{"compound": "normal Hf-O bond at the orthorhombic HfO2(100)/amorphous SiO2 interface", "system": "0.6 Å into the orthorhombic HfO2 from interface 1, total charge 0, reaction: Hf-O + HF → Hf-F + H-O", "method": "r²SCAN + harmonic transition-state theory", "remark": "one path at one site in one model; only H's modes are counted, with one too many at the saddle; no tunnelling; not checked against measurements", "factor by which the forward reaction is faster with hydrogen than with deuterium at 125 °C": 0.9, "factor by which the forward reaction is faster with hydrogen than with deuterium at 400 °C": 0.9, "reverse-rate isotope ratio, H over D, at T = 125 °C": 1.0, "reverse-rate isotope ratio, H over D, at T = 400 °C": 1.0}
{"compound": "amorphous In-Ga-Zn oxide (In:Ga:Zn = 3:2:1)", "system": "O atom (bonded to 1 In, 1 Ga and 2 Zn at 1.96 to 2.32 Å), defect-free, quenched sample 3", "method": "HSE06 on r²SCAN geometries", "remark": "such values missed their lab check; a learned potential made the glass", "¹⁷O C_Q [MHz]": -1.53}
{"compound": "β-Si3N4(0001) surface terminated with 6.0 OH and 6.0 NH per nm²", "system": "band of the bend of NH bonded to two Si (mixed with the antisymmetric Si-N stretch of NH bonded to two Si; 2 modes per cell) at the reacting site after the step O-H* + HfCl4 → O-HfCl3* + HCl, 1.5 nm² cell", "method": "rev-vdW-DF2", "remark": "not checked against measurements; the product may have lower forms", "IR intensity per cell with the field normal to the surface [km/mol]": 22}
{"compound": "overall reaction RuCl4(g) + 2H2O(g) = Ru(s) + O2(g) + 4HCl(g)", "method": "optB88-vdW//rev-vdW-DF2", "remark": "this method missed its lab check, putting depositions too far uphill", "ΔE_elec of reaction [eV]": 3.14, "ΔG at 200 °C with each gas at 1 bar [eV]": 1.65, "ΔG at 300 °C with each gas at 1 bar [eV]": 1.42, "ΔG at 400 °C with each gas at 1 bar [eV]": 1.18}